Task: estimate the PET-OMat-S (machine-learned potential) result for RuPtCu2Al2 [Fmm2].
Answer: formation energy per atom -0.11 eV per atom